First-principles data

r2SCAN gives tetragonal AuGaTe₂ (#122) (uniaxial ε_[110] = +3.6%, ε_⊥ = 0) (remark: doubtful: the gap is so narrow that the bands may be crossed or inverted) a calculated bandgap of 0.09 eV. r²SCAN+SOC gives Sn4STe3 (R-3m) (+2% uniaxial strain along [11-20]) a calculated bandgap of 0.00 eV. HISS+SOC predicts that tetragonal Hf₃Ru₂Pd (#123) has a calculated bandgap of 0.00 eV. HSE06 gives tetragonal V₈Au (#139) (+2% biaxial strain parallel to (001), zero out-of-plane strain) a calculated bandgap of 0.00 eV. PBEsol gives rhombohedral Cd₃Al₂Te₆ (#146) a calculated bandgap of 1.31 eV. r2SCAN gives tetragonal K₂Ba₂BiSb (#115) (-2.25% biaxial strain parallel to (100), zero out-of-plane strain) a calculated bandgap of 1.37 eV. r2SCAN predicts that tetragonal SrZn₂GaGe (#107) has a calculated bandgap of 0.00 eV. HSE06 gives monoclinic MgHgZnCdTe₄ (#8) ((010) biaxial strain, ε = -3%) a calculated bandgap of 1.39 eV. WC predicts that trigonal In₂GaN₃ (#164) (at 10 GPa) has a calculated bandgap of 0.58 eV. rVV10 predicts that monoclinic Cu₂VTeS₃ (#8) (+1.5% biaxial strain parallel to (001), zero out-of-plane strain) has a calculated bandgap of 0.00 eV. LAK predicts that tetragonal LaHf₂Ga₂ (#139) has a calculated bandgap of 0.00 eV. HISS predicts that cubic LiAg₂Si (#225) has a calculated bandgap of 0.00 eV.